PBEsol gives Mg2CdZn2O5 (space group I-4m2) a wavenumber of the lowest-lying optical phonon at the Brillouin zone centre (negative if imaginary) of 65.85 cm-1.
PET-MAD-S 1.6 (machine-learned potential) gives Sc2As (space group #129) a wavenumber of the lowest-lying optical phonon at the Brillouin zone centre (negative if imaginary) of 113.1 cm-1.
rVV10 predicts that MgSnO2 (space group #107) (+0.5% biaxial strain in the (100) plane) has a wavenumber of the lowest-lying optical phonon at the Brillouin zone centre (negative if imaginary) of 199.3 cm-1.
PET-MAD-S 1.6+D3(BJ) (machine-learned potential) gives ordered In0.2Al0.8N (space group #166) a wavenumber of the lowest-lying optical phonon at the Brillouin zone centre (negative if imaginary) of 122.6 cm-1, a direction-averaged lattice contribution to the thermal conductivity at 300 K of 14.78 W/(m·K), a lattice contribution to the thermal conductivity normal to the c axis at 300 K of 16.48 W/(m·K), a κ_L,c(300 K) of 11.38 W/(m·K) and an isotopically pure lattice thermal conductivity κ_pure at 300 K, averaged over x, y and z of 14.79 W/(m·K).
PET-OMat-S (machine-learned potential) gives V2Nb3N5 (space group P-6m2) a wavenumber of the lowest-lying optical phonon at the Brillouin zone centre (negative if imaginary) of 112.8 cm-1.
r2SCAN predicts that K2NaCuF6 elpasolite has a wavenumber of the lowest-lying optical phonon at the Brillouin zone centre (negative if imaginary) of 36.44 cm-1.
MACE-MPA-0 (machine-learned potential) predicts that Rb2NbCl3F (space group #71) has a wavenumber of the lowest-lying optical phonon at the Brillouin zone centre (negative if imaginary) of 41.65 cm-1.
r2SCAN gives Cd3Be2S4Te (space group #160) a wavenumber of the lowest-lying optical phonon at the Brillouin zone centre (negative if imaginary) of 29.96 cm-1.
PBEsol gives TiRu3 (space group #194) (on the lattice of MoRu3) a wavenumber of the lowest-lying optical phonon at the Brillouin zone centre (negative if imaginary) of 101.9 cm-1.
r2SCAN+D4 gives Al5P2AsN2 (space group I-4m2) (at 1.5 GPa) a wavenumber of the lowest-lying optical phonon at the Brillouin zone centre (negative if imaginary) of 84.25 cm-1, an ε_∞ (isotropic average) of 7.098, a n_∞ (orientational average) of 2.664 and a linear birefringence (e-ray index minus o-ray index) of 0.095.
rVV10 gives MoTe2 (space group P-6m2) a wavenumber of the lowest-lying optical phonon at the Brillouin zone centre (negative if imaginary) of 108.2 cm-1.
PET-OMAD-S (machine-learned potential) gives Ta4Pt (space group Fmmm) a wavenumber of the lowest-lying optical phonon at the Brillouin zone centre (negative if imaginary) of 42.07 cm-1.